First-principles data

We ran r2SCAN on trigonal Fe$_{2}$Si$_{3}$ (P$\bar{3}$m1) (remark: metallic, and in good metals electrons carry most of the heat) and found that its Pugh ratio (K/G) is 1.91, its longitudinal sound velocity v$_{L}$ is 8.28 km/s, its S-wave velocity V$_{S}$ is 4.60 km/s, its average sound velocity is 5.12 km/s, its θ$_{Debye}$ is 673 K and its minimum lattice thermal conductivity κ$_{min}$ is 1.9 W/m-K. When Bi3As (R3m) is calculated with r²SCAN+rVV10, the plasma energy ħω_p is 1.76 eV, the root-mean-square Fermi velocity is 6.15 ×10⁵ m/s, the figure of merit ρ$_{0λ}$ is 106 ×10⁻¹⁶ Ω m², the lowest plasma frequency ω$_{p}$ is 1.68 eV, the maximum Drude plasma frequency is 1.80 eV and the resistivity–mean free path product along the best axis is 97.4 ×10⁻¹⁶ Ω m². We ran r2SCAN on Sr2PtAu3Ge4 (P-4m2) and found that its partial DOS of Sr 4d states at E$_{F}$ per eV and Sr atom is 0.41, its partial DOS of Pt 5d states at E$_{F}$ per eV and Pt atom is 0.45, its partial DOS of Au 5d states at E$_{F}$ per eV and Au atom is 0.14, its partial DOS of Ge 4s states at E$_{F}$ per eV and Ge atom is 0.081 and its partial DOS of Ge 4p states at E$_{F}$ per eV and Ge atom is 0.51. We ran r²SCAN+rVV10 on triclinic C$_{32}$H$_{28}$Cl$_{4}$CuN$_{6}$O$_{2}$ (P$\bar{1}$) and found that its minimum H–C interatomic distance is 1.08 Å, its closest N–N contact distance is 1.31 Å, its minimum N–C interatomic distance is 1.35 Å, its minimum C–O interatomic distance is 1.36 Å, its closest C–C contact distance is 1.37 Å and its minimum C–Cl interatomic distance is 1.74 Å. We ran r2SCAN on tetragonal V$_{4}$Ir$_{5}$Al (P4/mmm) and found that its enthalpy of formation is -0.66 eV atom⁻¹. When triclinic C$_{26}$H$_{28}$N$_{6}$ (P$\bar{1}$) is calculated with r²SCAN+rVV10 shifted to the HSE06 gap, the long-wavelength refractive index is 1.71, the electronic dielectric constant is 2.93, the RI at 589 nm is 1.75, the Δn(λ → ∞) is 0.199, the Δn at 589 nm is 0.220 and the Abbe coefficient is 29. We ran r²SCAN+U+rVV10 on NiSnF6·6H2O (R-3) and found that its V$_{zz}$(O) is -14.5 ×10²¹ V/m², its EFG asymmetry parameter η at the O site is 0.67, its modulus of the oxygen nuclear quadrupole coupling e²Qq/h is 8.96 MHz, its highest O NQR frequency is 2.50 MHz, its V$_{zz}$(F) is 10.6 ×10²¹ V/m² and its EFG asymmetry parameter η at the F site is 0.29. We ran r2SCAN on rhombohedral NbNi$_{4}$Zn$_{3}$ (R$\bar{3}$m) and found that its partial DOS of Nb 4d states at E$_{F}$ per eV and Nb atom is 1.27, its partial DOS of Ni 3d states at E$_{F}$ per eV and Ni atom is 0.67 and its partial DOS of Zn 3d states at E$_{F}$ per eV and Zn atom is 0.013. We ran r2SCAN on LiTaIr2 (Fm-3m) and found that its partial DOS of Ta 5d states at E$_{F}$ per eV and Ta atom is 0.027 and its partial DOS of Ir 5d states at E$_{F}$ per eV and Ir atom is 0.073. When FeAmI6 (C2/m) is calculated with r²SCAN+U+rVV10, the density of states at the Fermi level with spin-orbit coupling is 0.57 per eV per atom. We ran r2SCAN on orthorhombic SrGaF$_{5}$ (P2$_{1}$2$_{1}$2$_{1}$) and found that its effective mass of electrons along the crystallographic a axis is 0.57 mₑ, its electron m* (∥ c) is 0.59 mₑ and its m$_{e}$* along b is 0.59 mₑ. We ran r2SCAN on orthorhombic Ce$_{3}$Ni$_{2}$Sn$_{7}$ (Cmmm) and found that its average net Bader charge per Ce atom is 1.38 e, its average net Bader charge per Ni atom is -0.58 e and its average net Bader charge per Sn atom is -0.42 e. We ran r²SCAN+U on K2MnCl4F2 (C2/m) and found that its average Bader volume of K is 20.8 Å³, its average Bader volume of Mn is 7.6 Å³, its average Bader volume of Cl is 30.3 Å³ and its average Bader volume of F is 16.9 Å³. We ran r²SCAN+rVV10 on monoclinic C$_{10}$H$_{10}$Cu$_{3}$N$_{4}$O$_{12}$ (P2$_{1}$/c) and found that its elastic stiffness C44 is 10.6 GPa, its elastic stiffness C55 is 10.2 GPa, its elastic stiffness C66 is 51.5 GPa, its elastic stiffness C15 is 19.1 GPa, its elastic stiffness C25 is 8.6 GPa and its elastic stiffness C35 is -0.8 GPa. We ran r2SCAN on tetragonal Hf$_{4}$FeCo$_{3}$ (I4/mmm) and found that its Im ε$_{inter}$ at ħω = 0.5 eV is 28, its Im ε$_{inter}$ at ħω = 0.75 eV is 14, its Im ε$_{inter}$ at ħω = 1 eV is 14, its Im ε$_{inter}$ at ħω = 1.25 eV is 14, its Im ε$_{inter}$ at ħω = 1.5 eV is 13 and its Im ε$_{inter}$ at ħω = 2 eV is 15. We ran r²SCAN+rVV10 on tetragonal RaHAt (P4/nmm) and found that its energy separation between the two highest valence bands is 0.71 eV. We ran r2SCAN on cubic Ca$_{12}$MgAg$_{6}$ (Im$\bar{3}$) and found that its enthalpy of formation is -0.18 eV atom⁻¹. We ran r2SCAN on ScMg2Au4Al (R-3m) and found that its 3d-projected electron count per Sc site in the occupied bands is 2.0, its occupied Sc 3d band center relative to the Fermi level is -2.53 eV, its 5d-projected electron count per Au site in the occupied bands is 9.7, its occupied Au 5d band center relative to the Fermi level is -5.29 eV, its 3p-projected electron count per Al site in the occupied bands is 2.8 and its occupied Al 3p band center relative to the Fermi level is -4.08 eV. We ran r²SCAN with spin–orbit coupling on triclinic GaPOS$_{3}$ (P1) and found that its spin-splitting energy ΔE (VB) is 14 meV and its spin-splitting energy ΔE (CB) is 10 meV. We ran r2SCAN on tetragonal Ca$_{5}$Cu$_{2}$N$_{4}$ (P4/ncc) and found that its conduction-band effective mass is 1.00 mₑ. We ran r2SCAN on tetragonal NiCuZn$_{5}$ (P4/mmm) and found that its theoretical bandgap energy is 0.00 eV. We ran r2SCAN on hexagonal Sc$_{4}$AuAlC$_{2}$ (P$\bar{6}$m2) and found that its DOS at E$_{F}$ is 0.46 per eV per atom. When tetragonal Pd$_{7}$InSb$_{2}$P$_{2}$ (I4/mmm) is calculated with r2SCAN, the minimum Pd–P interatomic distance is 2.33 Å, the minimum Pd–Sb interatomic distance is 2.70 Å and the minimum Pd–In interatomic distance is 2.75 Å. When Li3 Pa2 S6 U1 (C2/m, no. 12) is calculated with r2SCAN, the atomic volume is 20.6 A^3/atom.